crystal  space group  system  method  remark  result
K2VAs2  Ibam  at 600 K  r2SCAN+rVV10  -  lattice thermal conductivity 1.1 W m-1 K-1; isotopically pure κ_ph 1.1 W m-1 K-1; κ_lat (grain size 100 nm) 0.96 W m-1 K-1; thermal diffusivity α (lattice only) 0.78 mm²/s; volumetric heat capacity at constant volume 1.39 MJ/(m³ K); C_v-weighted anharmonic phonon linewidth as % of frequency 5.0
LiBaBO3  P21/c  -  r2SCAN meta-GGA  -  static k value 10.7
Ag2SnSe3  Imm2  XPS Ag 3d signal, reference: silver, in space group 225  r2SCAN meta-GGA  -  Fermi-referenced E_B 367.87 eV; core-level shift -0.43 eV; initial-state contribution to the core-level shift -1.17 eV; screening contribution to the core-level shift 0.74 eV
Y5AgSe8  F-43m  -  r2SCAN and r2SCAN+rVV10  signs depend on the cell's orientation  r41 Pockels coefficient -0.15 pm/V
Cu2InBS4  I-4  -  r2SCAN meta-GGA  -  E_form -0.52 eV/atom
SbTeSe3  P2_1/m  -  r2SCAN+rVV10  -  Te–Se nearest-neighbor distance 2.42 Å; Sb–Se nearest-neighbor distance 2.69 Å
Tl3SbS4  P-1  -  r2SCAN+rVV10  without LO-TO splitting  highest optical phonon frequency at Γ 369 cm^-1
RbBiSiS4  P2_1/c  -  HSE06 hybrid DFT  -  high-frequency dielectric constant 5.41; refractive index 2.33; birefringence 0.482; reflectance in the transparent region below the gap 0.159; α_e 26.1 Å³ per formula unit